First-principles data

* BiIn3S2Te4 [No. 160]: SG4 density of states within about 0.2 eV of the Fermi level 0.226 states/eV per atom
* chi-WCo3: r2SCAN+rVV10 density of states within about 0.2 eV of the Fermi level 0.587 states/eV per atom, spin polarisation near the Fermi level 18.80 %, largest spin moment on one atom 0.738 μB
* V2MoAl [No. 131]: r2SCAN density of states within about 0.2 eV of the Fermi level 1.257 states/eV per atom
* ScZrN2 [No. 123], uniaxially strained by -1% along [110]: PBEsol density of states within about 0.2 eV of the Fermi level 0.216 states/eV per atom, mean Fermi velocity 8.896 10⁵ m/s, energy relative to the unstrained cell 1.812 meV/atom, uniaxial stress, positive in tension -5.124 GPa